Simulation summary

1. bare Ru(0001) vs. amorphous Si3N4 with 4.3 F and 4.3 NH per nm², initial uptake of (1-ethyl-1,4-cyclohexadiene)(ethylbenzene)ruthenium with no inhibitor, precursor at 10 Pa: transition-state theory on rev-vdW-DF2//r²SCAN+rVV10 (no better than guessing on published processes) (remark: this method missed its lab check on sticking probabilities; first steps on ideal surfaces, not a film's selectivity; one patch of a glass that a learned potential made; the limits are for a further step that takes 1 s or no time; the slab has a lower form; this approach missed its lab check on selectivity; uptake on Ru(0001) may be too high; uptake on fluorinated Si3N4 is rough) lower limit of the log₁₀ uptake-rate ratio, Ru(0001) to fluorinated Si3N4, at 150 °C 16.4, lower limit of the log₁₀ uptake-rate ratio, Ru(0001) to fluorinated Si3N4, at 250 °C 14.4, lower limit of the log₁₀ uptake-rate ratio, Ru(0001) to fluorinated Si3N4, at 350 °C 13.0, upper limit of the uptake-rate contrast in decades, Ru(0001) over fluorinated Si3N4, at 150 °C 19.7, upper limit of the uptake-rate contrast in decades, Ru(0001) over fluorinated Si3N4, at 250 °C 16.8, upper limit of the uptake-rate contrast in decades, Ru(0001) over fluorinated Si3N4, at 350 °C 14.8